DFT results

## neutral complex [Pb(C₂H₄NO₂)₂] in water, distorted seesaw, singlet, ligand bound by 2 amine N and 2 carboxyl O; ligand, in any protonation state: glycinate
B3LYP-D4/C-PCM with no outer waters results
N-H bond length of the most positive H: 1.022 Å
zero-point energy: 364.4 kJ/mol
coordination number of Pb: 4